DFT results

ordered Ta<sub>0.75</sub>Nb<sub>0.25</sub>Co<sub>2</sub> in R3m, #160, ISPIN = 1 by RPBE -> density of states N(E) averaged over approximately E<sub>F</sub> ± 0.4 eV 1.495 states/eV per atom
Mg<sub>10</sub>GeBi in C2, #5, ε<sub>biax</sub> = +2.4% in the (001) plane, all other strains zero by r2SCAN -> density of states N(E) averaged over approximately E<sub>F</sub> ± 0.4 eV 0.420 states/eV per atom
La<sub>5</sub>Ge<sub>3</sub> in P6<sub>3</sub>/mcm, #193 by PBE -> density of states N(E) averaged over approximately E<sub>F</sub> ± 0.4 eV 1.025 states/eV per atom
ReW<sub>3</sub>S<sub>5</sub>Se<sub>3</sub> in P3m1, #156 by r2SCAN+D3(BJ) -> density of states N(E) averaged over approximately E<sub>F</sub> ± 0.4 eV 0.240 states/eV per atom
ordered Hf<sub>0.2</sub>Ti<sub>0.8</sub>Se<sub>2</sub> in P-3m1, #164, -2.4% (0001) biaxial strain by PW91 -> density of states N(E) averaged over approximately E<sub>F</sub> ± 0.4 eV 0.312 states/eV per atom
Ta5P6 in P63/mcm by PBEsol -> density of states N(E) averaged over approximately E<sub>F</sub> ± 0.4 eV 0.395 states/eV per atom
Ga<sub>4</sub>Mn in Im-3m, #229, ε<sub>biax</sub> = +2.4% in the (001) plane, all other strains zero by PBE (remark: doubtful) -> density of states N(E) averaged over approximately E<sub>F</sub> ± 0.4 eV 0.301 states/eV per atom
Mg<sub>2</sub>Sr in I4/mmm, #139 by optB88-vdW -> density of states N(E) averaged over approximately E<sub>F</sub> ± 0.4 eV 0.691 states/eV per atom
MnSe2 in Pa-3 by SCAN -> density of states N(E) averaged over approximately E<sub>F</sub> ± 0.4 eV 0.536 states/eV per atom, spin polarisation in the vicinity of the Fermi level -9.10 %, maximum local spin moment 3.282 μ_B; vs experimental value: MnSe2 (cubic, Pa-3): ordered moment = 5 μB (for Mn, 4.2 K)
In<sub>6</sub>IrSi<sub>2</sub>O<sub>8</sub> in Fm-3m, #225, in the unit cell of IrIn<sub>6</sub>Ge<sub>2</sub>O<sub>8</sub> by SCAN (remark: doubtful) -> density of states N(E) averaged over approximately E<sub>F</sub> ± 0.4 eV 0.140 states/eV per atom
MoNb<sub>2</sub>N<sub>3</sub> in P-6m2, #187, -1.5% [1-100] uniaxial strain by r2SCAN -> density of states N(E) averaged over approximately E<sub>F</sub> ± 0.4 eV 0.344 states/eV per atom, energy difference ΔE with respect to the unstrained lattice 4.013 meV per atom, σ<sub>uniaxial</sub> (tensile > 0) -7.971 GPa
ordered Hf<sub>0.75</sub>Ti<sub>0.25</sub>Te<sub>2</sub> in P2/m, #10, ε<sub>biax</sub> = +1.5% in the (001) plane, all other strains zero by PBE+D3(BJ) -> density of states N(E) averaged over approximately E<sub>F</sub> ± 0.4 eV 0.328 states/eV per atom, energy difference ΔE with respect to the unstrained lattice 3.647 meV per atom, average of the two in-plane principal stresses (tension taken as positive) 1.420 GPa